Simulation summary

Q: What does transition-state theory with Eckart tunneling on r2SCAN-D4//ωB97X-D3(BJ) give for TaCl5 + Al(N(CH3)2)3 → Ta(N(CH3)2)Cl4 + Al(N(CH3)2)2Cl (ligand exchange, gas phase) (remark: not checked against measurements; in ωB97M-V at 300 °C it's limited by collisions, so only an upper bound; a lower saddle may exist; overstated, as the saddle lies below the reactants; the pair may be trapped as a complex)?
A: The log10 of the rate constant in cm³ molecule⁻¹ s⁻¹ (100 °C, high-pressure limit) is -9.7, the log10 of the rate constant in cm³ molecule⁻¹ s⁻¹ (200 °C, high-pressure limit) is -9.9, the log10 of the rate constant in cm³ molecule⁻¹ s⁻¹ (300 °C, high-pressure limit) is -10.8 and the log10 of the rate constant in cm³ molecule⁻¹ s⁻¹ (400 °C, high-pressure limit) is -11.5.

Task: estimate the transition-state theory with Eckart tunneling on ωB97M-V//ωB97X-D3(BJ) result for the gas-phase ligand-exchange reaction MoO2Br2 + Al(C2H5)3 → MoO2(C2H5)Br + Al(C2H5)2Br (remark: not checked against measurements; overstated, as the saddle lies below the reactants).
Answer: log10 of the rate constant in cm³ molecule⁻¹ s⁻¹ (100 °C, high-pressure limit) -12.0, log10 of the rate constant in cm³ molecule⁻¹ s⁻¹ (200 °C, high-pressure limit) -12.9, log10 of the rate constant in cm³ molecule⁻¹ s⁻¹ (300 °C, high-pressure limit) -13.5 and log10 of the rate constant in cm³ molecule⁻¹ s⁻¹ (400 °C, high-pressure limit) -13.9

Task: estimate the transition-state theory with Eckart tunneling on ωB97M-V//ωB97X-D3(BJ) result for the gas-phase abstraction Ni(tmeda)Cl2 + OH → Ni(CH3N(CH3)CH2CHN(CH3)CH3)Cl2 + H2O (tmeda: tetramethylethylenediamine) (remark: not checked against measurements; spin-contaminated).
Answer: log10 of the rate constant in cm³ molecule⁻¹ s⁻¹ (100 °C, high-pressure limit) -20.0, log10 of the rate constant in cm³ molecule⁻¹ s⁻¹ (200 °C, high-pressure limit) -18.8, log10 of the rate constant in cm³ molecule⁻¹ s⁻¹ (300 °C, high-pressure limit) -17.9 and log10 of the rate constant in cm³ molecule⁻¹ s⁻¹ (400 °C, high-pressure limit) -17.2

Task: estimate the transition-state theory with Eckart tunneling on PW6B95-D3(BJ)//ωB97X-D3(BJ) (ωB97X-V for some structures) result for the gas-phase oxidative addition MoCp(CO)(NO) + HCl → MoHCpCl(CO)(NO) (remark: the same calculation in ωB97M-V missed its lab check on rates; in ωB97M-V at 300 °C it's limited by collisions, so only an upper bound; overstated, as the saddle lies below the reactants; may be far slower at low pressure).
Answer: log10 of the rate constant in cm³ molecule⁻¹ s⁻¹ (100 °C, high-pressure limit) -9.4, log10 of the rate constant in cm³ molecule⁻¹ s⁻¹ (200 °C, high-pressure limit) -9.4, log10 of the rate constant in cm³ molecule⁻¹ s⁻¹ (300 °C, high-pressure limit) -9.3 and log10 of the rate constant in cm³ molecule⁻¹ s⁻¹ (400 °C, high-pressure limit) -9.3

Q: What does transition-state theory with Eckart tunneling on CCSD(T)//ωB97X-D3(BJ) give for the gas-phase reaction HCl + SiH3OSiOSiH3 → SiHCl(OSiH3)2 (second reactant: a molecular model of a twofold Si, which is a silylene; surface modeled: silica) (remark: not checked against measurements)?
A: The log10 of the rate constant in cm³ molecule⁻¹ s⁻¹ (100 °C, high-pressure limit) is -20.2, the log10 of the rate constant in cm³ molecule⁻¹ s⁻¹ (200 °C, high-pressure limit) is -18.7, the log10 of the rate constant in cm³ molecule⁻¹ s⁻¹ (300 °C, high-pressure limit) is -17.7 and the log10 of the rate constant in cm³ molecule⁻¹ s⁻¹ (400 °C, high-pressure limit) is -17.0.

Task: estimate the transition-state theory with Eckart tunneling on ωB97M-V//ωB97X-D3(BJ) result for the gas-phase oxidative addition Ru(chd)(CO)2 + H2O → RuH(chd)(OH)(CO)2 (chd: 1,3-cyclohexadiene) (remark: this method missed its lab check on rates; part of the path wasn't followed, so the barrier may be higher; may be far slower at low pressure).
Answer: log10 of the rate constant in cm³ molecule⁻¹ s⁻¹ (100 °C, high-pressure limit) -27.4, log10 of the rate constant in cm³ molecule⁻¹ s⁻¹ (200 °C, high-pressure limit) -24.6, log10 of the rate constant in cm³ molecule⁻¹ s⁻¹ (300 °C, high-pressure limit) -22.6 and log10 of the rate constant in cm³ molecule⁻¹ s⁻¹ (400 °C, high-pressure limit) -21.2

Task: estimate the transition-state theory with Eckart tunneling on PBE0-D3(BJ)//ωB97X-D3(BJ) result for the gas-phase ligand exchange SiCl4 + Zn(C2H5)2 → SiCl3CH2CH3 + Zn(C2H5)Cl (remark: not checked against measurements).
Answer: log10 of the rate constant in cm³ molecule⁻¹ s⁻¹ (100 °C, high-pressure limit) -27.2, log10 of the rate constant in cm³ molecule⁻¹ s⁻¹ (200 °C, high-pressure limit) -24.7, log10 of the rate constant in cm³ molecule⁻¹ s⁻¹ (300 °C, high-pressure limit) -23.0 and log10 of the rate constant in cm³ molecule⁻¹ s⁻¹ (400 °C, high-pressure limit) -21.8

Task: estimate the transition-state theory with Eckart tunneling on PBE0-D3(BJ)//ωB97X-D3(BJ) result for the gas-phase ligand-exchange reaction NbF5 + SiH2Cl2 → NbClF4 + SiH2ClF (remark: not checked against measurements).
Answer: log10 of the rate constant in cm³ molecule⁻¹ s⁻¹ (100 °C, high-pressure limit) -21.4, log10 of the rate constant in cm³ molecule⁻¹ s⁻¹ (200 °C, high-pressure limit) -20.0, log10 of the rate constant in cm³ molecule⁻¹ s⁻¹ (300 °C, high-pressure limit) -19.0 and log10 of the rate constant in cm³ molecule⁻¹ s⁻¹ (400 °C, high-pressure limit) -18.2

Q: What does transition-state theory with Eckart tunneling on PBE0-D3(BJ)//ωB97X-D3(BJ) give for the gas-phase ligand exchange Ir(acac)(CO)2 + Al(C2H5)3 → Ir(C2H5)(CO)2 + Al(C2H5)2(acac) (acac: acetylacetonate) (remark: not checked against measurements; overstated, as the saddle lies below the reactants)?
A: The log10 of the rate constant in cm³ molecule⁻¹ s⁻¹ (100 °C, high-pressure limit) is -15.9, the log10 of the rate constant in cm³ molecule⁻¹ s⁻¹ (200 °C, high-pressure limit) is -16.0, the log10 of the rate constant in cm³ molecule⁻¹ s⁻¹ (300 °C, high-pressure limit) is -16.1 and the log10 of the rate constant in cm³ molecule⁻¹ s⁻¹ (400 °C, high-pressure limit) is -16.1.

Task: estimate the transition-state theory with Eckart tunneling on PW6B95-D3(BJ)//ωB97X-D3(BJ) result for the gas-phase reaction Al(CH3)3 + B(OH)(OSiH3)2 → Al(OB(OSiH3)2)(CH3)2 + CH4 (second reactant: a molecular model of boron's hydroxyl; surface modeled: silica) (remark: not checked against measurements; overstated, as the saddle lies below the reactants).
Answer: log10 of the rate constant in cm³ molecule⁻¹ s⁻¹ (100 °C, high-pressure limit) -13.7, log10 of the rate constant in cm³ molecule⁻¹ s⁻¹ (200 °C, high-pressure limit) -14.0, log10 of the rate constant in cm³ molecule⁻¹ s⁻¹ (300 °C, high-pressure limit) -14.2 and log10 of the rate constant in cm³ molecule⁻¹ s⁻¹ (400 °C, high-pressure limit) -14.3

Q: What does transition-state theory with Eckart tunneling on r2SCAN-D4//ωB97X-D3(BJ) give for the gas-phase reaction HF + Si(OCH3)(OSiH3)3 → Si(OH)(OSiH3)3 + CH3F (second reactant: a molecular model of a methoxy group; surface modeled: silica) (remark: not checked against measurements)?
A: The log10 of the rate constant in cm³ molecule⁻¹ s⁻¹ (100 °C, high-pressure limit) is -45.6, the log10 of the rate constant in cm³ molecule⁻¹ s⁻¹ (200 °C, high-pressure limit) is -38.8, the log10 of the rate constant in cm³ molecule⁻¹ s⁻¹ (300 °C, high-pressure limit) is -34.4 and the log10 of the rate constant in cm³ molecule⁻¹ s⁻¹ (400 °C, high-pressure limit) is -31.2.

Task: estimate the transition-state theory with Eckart tunneling on PW6B95-D3(BJ)//ωB97X-D3(BJ) result for the gas-phase reaction WCl5 + Si(CH3)(OSiH3)3 → W(CH3)Cl4 + SiCl(OSiH3)3 (second reactant: a molecular model of a methyl; surface modeled: a low-k organosilicate) (remark: not checked against measurements; strong spin-orbit coupling is left out).
Answer: log10 of the rate constant in cm³ molecule⁻¹ s⁻¹ (100 °C, high-pressure limit) -36.4, log10 of the rate constant in cm³ molecule⁻¹ s⁻¹ (200 °C, high-pressure limit) -32.2, log10 of the rate constant in cm³ molecule⁻¹ s⁻¹ (300 °C, high-pressure limit) -29.4 and log10 of the rate constant in cm³ molecule⁻¹ s⁻¹ (400 °C, high-pressure limit) -27.4

Task: estimate the transition-state theory with Eckart tunneling on ωB97M-V//ωB97X-D3(BJ) result for the gas-phase oxidative addition RhCl(PF3)2 + H2 → RhH2Cl(PF3)2 (remark: this method missed its lab check on rates; in ωB97M-V at 300 °C it's limited by collisions, so only an upper bound; overstated, as the saddle lies below the reactants; may be far slower at low pressure).
Answer: log10 of the rate constant in cm³ molecule⁻¹ s⁻¹ (100 °C, high-pressure limit) -8.8, log10 of the rate constant in cm³ molecule⁻¹ s⁻¹ (200 °C, high-pressure limit) -8.8, log10 of the rate constant in cm³ molecule⁻¹ s⁻¹ (300 °C, high-pressure limit) -9.0 and log10 of the rate constant in cm³ molecule⁻¹ s⁻¹ (400 °C, high-pressure limit) -9.4

Task: estimate the transition-state theory with Eckart tunneling on ωB97M-V//ωB97X-D3(BJ) result for the gas-phase ligand-exchange reaction SiH2Cl2 + SiH2I2 → SiHCl2I + SiH3I (remark: not checked against measurements).
Answer: log10 of the rate constant in cm³ molecule⁻¹ s⁻¹ (100 °C, high-pressure limit) -39.4, log10 of the rate constant in cm³ molecule⁻¹ s⁻¹ (200 °C, high-pressure limit) -34.1, log10 of the rate constant in cm³ molecule⁻¹ s⁻¹ (300 °C, high-pressure limit) -30.7 and log10 of the rate constant in cm³ molecule⁻¹ s⁻¹ (400 °C, high-pressure limit) -28.3

Q: What does transition-state theory with Eckart tunneling on PBE0-D3(BJ)//ωB97X-D3(BJ) give for the gas-phase abstraction Ir(EtCp)(chd) + OH → Ir(cyclo[C(CHCH3)CHCHCHCH])(chd) + H2O (chd: 1,3-cyclohexadiene) (remark: not checked against measurements; overstated, as the saddle lies below the reactants)?
A: The log10 of the rate constant in cm³ molecule⁻¹ s⁻¹ (100 °C, high-pressure limit) is -9.9, the log10 of the rate constant in cm³ molecule⁻¹ s⁻¹ (200 °C, high-pressure limit) is -10.5, the log10 of the rate constant in cm³ molecule⁻¹ s⁻¹ (300 °C, high-pressure limit) is -10.9 and the log10 of the rate constant in cm³ molecule⁻¹ s⁻¹ (400 °C, high-pressure limit) is -11.2.

Q: What does transition-state theory with Eckart tunneling on r2SCAN-D4//ωB97X-D3(BJ) give for the gas-phase ligand-exchange reaction WCl5 + Zn(C2H5)2 → W(C2H5)Cl4 + Zn(C2H5)Cl (remark: not checked against measurements; overstated, as the saddle lies below the reactants; strong spin-orbit coupling is left out)?
A: The log10 of the rate constant in cm³ molecule⁻¹ s⁻¹ (100 °C, high-pressure limit) is -13.0, the log10 of the rate constant in cm³ molecule⁻¹ s⁻¹ (200 °C, high-pressure limit) is -13.6, the log10 of the rate constant in cm³ molecule⁻¹ s⁻¹ (300 °C, high-pressure limit) is -14.0 and the log10 of the rate constant in cm³ molecule⁻¹ s⁻¹ (400 °C, high-pressure limit) is -14.2.